| formula | case | theory | remark | result |
|---|---|---|---|---|
| amorphous SiO2 with 4.1 OH per nm² | etch step (*O)2SiCl2 + HF(g) → (*O)SiCl2F + *OH (HF breaking the Si-O back bond; once the site has reacted with 1 HCl), at the Si that starts bonded to O at 1.60, O at 1.61, Cl at 2.02 and Cl at 2.04 Å, whose 1.61 Å bond breaks, 1.45 nm² cell | rev-vdW-DF2//r²SCAN+rVV10 | r2SCAN+rVV10 missed its lab check on barriers; one patch of a glass that a learned potential made; one site of one small amorphous model; the surface is metastable, as it has a lower form | energy barrier from the adsorbed reactants to the transition state 1.34 eV; transition state energy E_TS referenced to the free reactants 0.70 eV; reverse barrier height 1.39 eV |
| bare Ru(0001) surface | C atom (bonded to 3 H and Si; C-Si 1.89 Å) of intact adsorbed SiHMe3, adsorption density 0.99 nm⁻² | r²SCAN ΔSCF on r²SCAN+rVV10 geometries | not checked against measurements; at best metastable, as a reacted form is lower | core-level C 1s binding-energy shift (relative to C bonded to 3 H and Si in gaseous SiHMe3, after adding the adsorbate-free surface's work function) -1.38 eV; initial-state part of the C 1s shift (relative to C bonded to 3 H and Si in gaseous SiHMe3, after adding the adsorbate-free surface's work function) 1.42 eV; final-state (screening) part of the C 1s shift (relative to C bonded to 3 H and Si in gaseous SiHMe3, after adding the adsorbate-free surface's work function) -2.80 eV |
| reduced-density amorphous InGaZnO4 (ρ = 5.53 g cm⁻³) | Ga atom (bonded to 4 O at 1.83 to 1.90 Å) (the 3rd highest in coupling of 4 such), quenched sample no. 2, free of defects | r²SCAN with semicore states | such values missed their lab check; a learned potential made the glass | NQCC C_Q for Ga-71 14.8 MHz |
| amorphous HfO2 network | one Kr atom, energetically preferred site in one glass model, centered 1.68 Å from the nearest atom of the unperturbed network, closest approach Kr–O at 2.65 Å | r²SCAN+rVV10 | not checked against measurements; a learned potential made the glass; bonds of the glass change | insertion energy (from the gas phase, negative when bound) 2.26 eV; ZPE correction to the solution energy 0.03 eV |
| the reaction Mo(C6H6)(CO)* → Mo(CO)* + C6H6* on Mo(110) | - | RPBE//rev-vdW-DF2 | close to its periodic image, so may depend on the cell's size | intrinsic activation energy of the surface step, from the adsorbed reactant 0.66 eV |
| the gas-phase dissociative ionization e⁻ + GaOI → GaI⁺ + O + 2 e⁻ | - | ωB97M-V//ωB97X-D3(BJ) | not checked against measurements | thermodynamic energy threshold E_thr at 0 K 12.13 eV |
| bare Cu(111) surface | O atom (in O3Ru; bonded to Ru) of the adsorbed product of the step RuO4 → RuO3* + O*, adsorption density 1.14 nm⁻² | r²SCAN ΔSCF on r²SCAN+rVV10 geometries | not checked against measurements; the product may have lower forms | O 1s BE shift (after adding the work function of the surface without adsorbates, reference: O attached to Ru in RuO4 vapor) -5.05 eV; O 1s XPS shift due to initial-state effects, relative to Ru-bound O in RuO4 vapor, after adding the work function of the surface without adsorbate -1.20 eV; screening term in ΔE_B(O 1s) relative to Ru-bound O in RuO4(g), with the adsorbate-free work function φ added to the Fermi-referenced E_B -3.85 eV |
| aqueous cleavage of the Ge-Ge bond of GeH2(GeH3)-GeH3 (a cluster model of germanium) by F⁻ with NH4⁺ | adduct-free direct pathway, 1 M etchant as a preformed complex, 3 added explicit waters | ωB97M-V/SMD//B3LYP-D4 | this method missed its lab check | Gibbs free energy of association of the separated reactants into the reactant complex at 25 °C 23.8 kJ mol⁻¹; Gibbs energy of the first intermediate relative to the separated reactants (with the bond broken and a new group on the center, 25 °C) 135.5 kJ/mol; relative Gibbs energy ΔG of INT2 (bond cleaved, incoming group bound to the central atom, 25 °C, separated reactants as zero) 135.4 kJ mol⁻¹; free energy of the H-transfer transition state TS3 relative to the isolated reactants at 25 °C 154.2 kJ mol⁻¹; Gibbs free energy change from the separated reactants to the product complex at 25 °C 65.6 kJ mol⁻¹ |
| a-Si3N4 surface bearing 4.3 NH2 groups and 4.3 NH groups per nm² | HfCl4 adsorbed on a full inhibitor layer of methanesulfonic acid (bound by MeSO3H + NH2* → CH3SO3* + NH3; 3.4 per nm²), surface cell area 1.16 nm² | r²SCAN+rVV10 | one patch of a glass that a learned potential made; the slab has a lower form | shortest distance from the molecule's Cl to the surface's H 2.45 Å; shortest distance from the molecule's Hf to an inhibitor's O 2.21 Å; Δz of the precursor's Hf from the undisturbed layer's top heavy atom, positive above it 0.4 Å; q_Bader of the adsorbed molecule -0.07 e |
| 4H-silicon carbide | Ir(i), total magnetic moment 1 μB for q = +2 and 0 μB for q = +1, metastable configuration at q = +2 | HISS | one charge is never the lowest (negative U); such barriers missed their lab check, and real ones can be far lower | classical barrier for hole capture at charge state +1 (configuration-coordinate diagram) 0.00 eV; Marcus barrier height for hole trapping at the defect with charge +1 0.00 eV |
| F-terminated Si(100)-(2×1) (one F per dimer atom) | surface Si atom (bonded to F and 3 Si, and to N of the adsorbate; 1.2 Å below the adsorbate-free surface's top heavy atom) beside intact adsorbed pyridine, adsorption density 0.85 nm⁻² | r²SCAN on r²SCAN+rVV10 geometries | at best metastable, as a reacted form is lower | ground-state partial charge on Si from Bader analysis 1.34 e; Bader charge of Si with the core hole (hole charge included) 0.30 e |